Computed values

When a missing sulfur atom in Cu2HgSnSeS3 (space group Cm, #8) (2a site at x = 0.89, y = 0, z = 0.77, growth conditions giving the lowest defect formation energy) is calculated with r2SCAN with HSE06 band edges, the charge-state 0 formation energy (EF at the VB maximum) is 0.60 eV and the charge-state -1 formation energy (EF at the VB maximum) is 1.80 eV. When dilute boron replacing silicon in Pd2Si (space group P-62m, #189) is calculated with r2SCAN (remark: with a chemical potential of -1.28 eV for the replaced atom), the ΔH_sol (elemental solute reference) is 0.50 eV.